| compound | space group | functional | result |
|---|---|---|---|
| Sr2ZrMoO6 | P21/c | r2SCAN+U | magnitude of the Zr quadrupole coupling constant 22.7 MHz; highest zero-field quadrupole resonance frequency of the Zr nuclei 6.54 MHz; zz component of the Mo electric-field-gradient tensor in its principal axis system -12.0 ×10²¹ V/m²; EFG asymmetry (Mo) 0.15; magnitude of the Mo quadrupole coupling constant 6.39 MHz; highest zero-field quadrupole resonance frequency of the Mo nuclei 1.91 MHz |
| Ag₅BiS₄ | Pmmn | r2SCAN | effective electron mass in the b direction 0.17 m0; electron effective mass along c 0.24 m0; electron effective mass me* along the a direction 0.63 m0 |
| K₂UI₂Cl₄ | C2/m | r2SCAN+U shifted to the HSE06 gap | RI at 589 nm (along b) 1.75; principal refractive index at 589 nm (axis inclined 16° to c) 1.75; principal refractive index at 589 nm (49° from a) 1.83 |
| ZrNi₂Ga₃ | P6/mmm | r2SCAN | real relative permittivity (n² − k²) at 633 nm 5.0; Im(ε) at 633 nm 20 |